When thermal ALD growth of Rh on the Rh(211) surface by alternating pulses of (η5-C5H5)Rh(C2H4)2 and HCOOH (doses: 10 Pa for 2 s then 100 Pa for 10 s, with 5 s purges) is calculated with a mean-field microkinetic model on r2SCAN+rVV10//rev-vdW-DF2 (worse than guessing on published processes) (remark: this model missed its lab check; every site acts as a step edge in the model; the precursor already loosens a ligand as it lands; the model has no sink for the precursor's carbon, so any that stays limits growth; the slab's lower magnetic state isn't used; no growth of Rh, with solid C favoured; that may be false, as this functional puts deposition too far uphill), the net growth per cycle (GPC) of Rh at 100 °C is 0.00 atoms/nm² and the net growth per cycle (GPC) of Rh at 300 °C is 0.00 atoms/nm².